First-principles data

compound	symmetry	functional	result
Cd₃Rb₄Cl₁₀	I4/mmm	r2SCAN+rVV10 shifted to the HSE06 gap	long-wavelength limit of the optical refractive index n_∞ 1.72; electronic dielectric constant 2.94; refractive index at 589 nm 1.74; optical anisotropy Δn in the long-wavelength limit 0.003; optical anisotropy Δn (589 nm) 0.003; ν_d 35
TlAg3ZrTe4	P-43m	r2SCAN+rVV10 shifted to the HSE06 gap	long-wavelength limit of the optical refractive index n_∞ 2.74; electronic dielectric constant 7.49; refractive index at 589 nm 3.13; lowest photon energy with direct absorption coefficient α_dir ≥ 1 μm⁻¹ 2.61 eV; theoretical offset of the absorption onset above the band gap 0.38 eV; lowest photon energy with direct absorption coefficient α_dir ≥ 10 μm⁻¹ 2.93 eV